Simulation summary

With DFT (r2SCAN), we obtain for the random-alloy phase of Cu$_{2}$Zn$_{0.5}$Mn$_{0.5}$SiS$_{4}$ (space group Pmn2$_{1}$) an average sphere-integrated spin moment magnitude per Mn atom of 4.16 Bohr magnetons.
Calculations on the (100) Cr$_{2}$FeSe$_{4}$ surface (space group C2/m) (outermost layer Cr, subsurface Se, from the bulk band edges) with DFT (r2SCAN) yield an ionization energy of 6.04 eV.
With DFT (r2SCAN), we obtain for the (021) Ga$_{7}$ScN$_{8}$ surface (space group Cm) (outermost layer Ga$_{4}$N$_{4}$, subsurface ScGa$_{3}$N$_{4}$, from the bulk band edges) an ionization energy of 6.25 eV.
With r²SCAN+U, we obtain for Ba$_{3}$Mo$_{2}$O$_{18}$P$_{4}$ (space group P$\bar{1}$) a magnetic moment of 0.07 μ_B/atom.